Computed values

At the r2SCAN level, K3OI (space group Pm-3m, #221) shows a bulk modulus of 22 GPa.
According to r2SCAN+rVV10, Tl2Ge2O7 (space group Fd-3m, #227) has a bulk modulus of 214 GPa.
According to r2SCAN, RbCu5S3 (space group Pmma) has a bulk modulus of 42 GPa.
At the r2SCAN+rVV10 level, Mg3MnSe4 (space group P-43m) shows a bulk modulus of 52 GPa.
According to r2SCAN, Mg2Ga5 (space group I4/mmm) has a bulk modulus of 63 GPa.
According to r2SCAN+U, Mn3Ga2O8 (space group C2/m, #12) has a bulk modulus of 122 GPa.
At the r2SCAN level, ordered Sn0.5Si0.5O2 (space group I-4, #82) shows a bulk modulus of 20 GPa.
According to r2SCAN, Ti2Nb2C3 (space group R-3m) has a bulk modulus of 242 GPa.